Computed values

compound; case; method; remark; E_segr from a like site at 3.5 Å depth to this site (negative if exothermic) [eV]
substitutional Rh on the Si site 3.1 Å below the Ni-terminated δ-Ni2Si(100) surface; c > a > b cell setting; RPBE on rescaled rev-vdW-DF2 geometries; "the same calculation in rev-vdW-DF2 missed its lab check on pure metals; a whole plane shifted sideways, so it may depend on the slab's size"; -0.12